Simulation summary

DFT (r2SCAN) predicts that Al<sub>2</sub>InAs<sub>3</sub> in Cmc2<sub>1</sub> (-1.5% uniaxial deformation along [001]) has a calculated E<sub>gap</sub> of 1.69 eV.

hybrid DFT (HSE06) predicts that Pd2SbTe3 in P-3m1 has a calculated E<sub>gap</sub> of 0.00 eV.

vdW-DF-cx gives LaSbO4 in I41/a a calculated E<sub>gap</sub> of 2.87 eV.

r2SCAN+D3(BJ) predicts that C<sub>2</sub>H<sub>18</sub>CdN<sub>2</sub>O<sub>12</sub>S<sub>2</sub> in P-1 (under an applied pressure of 1 GPa) has a calculated E<sub>gap</sub> of 5.64 eV.